First-principles data

CoTe [R3m]
functional: r2SCAN
formation energy per atom: 0.03 eV/atom
experiment: CoTe (P63/mmc): formation enthalpy = -0.197 eV/atom (298 K)

Pt9Zn2Ga [P4/mmm, No. 123]
functional: r2SCAN
formation energy per atom: -0.39 eV/atom